First-principles data

We ran PBEsol on HSE06 geometries on a substitutional iron impurity at the germanium site in argutite (GeO$_2$) (charge -1, spin 5/2, about D2h symmetry, nucleus: Ge with 6 O at 1.84 to 1.93 Å, 2.87 Å from the atom with the most spin, mean of 2 alike) (remark: the isotropic part lacks core polarization) and found that its isotropic ⁷³Ge hyperfine constant is -1.39 MHz and its uniaxial part (A∥ − A$_{iso}$)/2 of the Ge-73 hyperfine tensor is -0.12 MHz.
When the silicon-hydrogen pair (Si$_\text{Ge}$–H$_\text{i}$) in diamond-cubic Ge (at the measured lattice, charge 0, spin 1/2, about C3v symmetry, nucleus: Ge with 4 Ge at 2.44 to 2.45 Å, 8.41 Å from the atom with the most spin, mean of 3 alike) is calculated with r2SCAN on HSE06 geometries (remark: this charge is never the stable one; probably depends on the cell's size; the isotropic part lacks core polarization), the isotropic ⁷³Ge hyperfine constant is -16.0 MHz and the uniaxial part (A∥ − A$_{iso}$)/2 of the Ge-73 hyperfine tensor is -0.34 MHz.
We ran r2SCAN on HSE06 geometries on a substitutional nickel impurity at the silicon site in zinc-blende Si$_{0.5}$Ge$_{0.5}$ in F$\bar{4}$3m (an ordered alloy, charge +1, spin 1/2, about C3v symmetry, nucleus: Ge with 1 Ni at 2.34 Å and 3 Si at 2.39 to 2.43 Å, 2.34 Å from the atom with the most spin, mean of 3 alike) (remark: sensitive to the k-mesh; rough, as it's sensitive to the k-mesh; the isotropic part lacks core polarization) and found that its isotropic ⁷³Ge hyperfine constant is -7.28 MHz and its uniaxial part (A∥ − A$_{iso}$)/2 of the Ge-73 hyperfine tensor is -1.23 MHz.